DFT results

Experimentally, Ni2Si (Pnma) has a bulk modulus of 147 GPa (orthorhombic Pbnm, x-ray diffraction). Calculations on orthorhombic dinickel silicide with r2SCAN yield a bulk elastic modulus of 215 GPa.

Calculations on orthorhombic VMg2N3 in Cmc21 with PBEsol yield an atomic volume of 12 Å^3/atom.

With r2SCAN, we obtain for FeCo10B3 in Cmc21 a heat of formation of -0.1 eV/atom.

With PBEsol, we obtain for rhombohedral Ir2Cr2C in R-3m a heat of formation of -0.2 eV/atom.